According to r²SCAN + transition-state theory, interstitial H in amorphous In-Ga-Zn oxide (In:Ga:Zn = 4:1:1) (174-atom sample no. 3) (remark: a learned potential made the glass; the activation energy is too high, to judge by measurements) has an activation energy of the defect's diffusivity (charge +1, 100 to 400 °C) of 1.17 eV and a log10 of the diffusivity's Arrhenius prefactor in cm²/s (charge +1, 100 to 400 °C) of -1.9. According to harmonic transition-state theory on r²SCAN+rVV10//rev-vdW-DF2, the reaction CH3CH(CH3)OH* → CH3CH(CH2)OH* + H* on Ru(0001) precovered with 2.0 CH2CHCHCH2 per nm² (1.02 nm² cell) (remark: the same calculation in rev-vdW-DF2 missed its lab check on clean surfaces' barriers; may be too fast, as any rise to the separated fragments isn't counted) has a log10 of the forward rate constant in s⁻¹ (200 °C) of 5.5, a log10 of the forward rate constant in s⁻¹ (300 °C) of 6.7 and a log10 of the forward rate constant in s⁻¹ (400 °C) of 7.6.